DFT results

Si4GeSn3 (space group Pmm2), +0.8% biaxial strain in the (010) plane by DFT-r2SCAN → longest Si–neighbour distance in the first coordination sphere 2.601 Å, out-of-plane strain ε_⊥ for the (010) orientation -0.376 %
CrB-type CaSi (space group Cmcm), -2% uniaxial strain along [100] by DFT-r2SCAN → longest Si–neighbour distance in the first coordination sphere 2.445 Å, average transverse strain 0.456 %
HfVSi2O7 (space group C2), at 3 GPa by DFT-HSE06 → longest Si–neighbour distance in the first coordination sphere 1.630 Å, relative volume change -1.790 %
C54 TiSi2 (space group Fddd), -1.2% uniaxial strain along [100] by DFT-r2SCAN → longest Si–neighbour distance in the first coordination sphere 2.782 Å, average transverse strain 0.155 %
GeSiCSn (space group Cc), at 10 GPa by DFT-HSE06 → longest Si–neighbour distance in the first coordination sphere 1.877 Å, relative volume change -7.266 %
SiC (space group C2/m), -3.6% uniaxial strain along [100] by DFT-HSE06 → longest Si–neighbour distance in the first coordination sphere 1.913 Å, average transverse strain 0.513 %
Sn3SiGe4 (space group Pmm2), at 1.5 GPa by DFT-r2SCAN → longest Si–neighbour distance in the first coordination sphere 2.576 Å, relative volume change -2.377 %
ordered Ge0.5Si2.5C (space group Pmm2), +2.4% uniaxial strain along [100] by DFT-r2SCAN → longest Si–neighbour distance in the first coordination sphere 2.293 Å, average transverse strain -0.515 %